We ran r2SCAN on HfZrCTe (P6̄m2) and found that its Zr quadrupolar coupling constant C_Q (absolute value) is 11.7 MHz, its highest nuclear quadrupole resonance frequency of zirconium is 3.50 MHz, its V_zz(C) is 0.14 ×10²¹ V/m² and its asymmetry parameter η of the C EFG tensor is 0.00.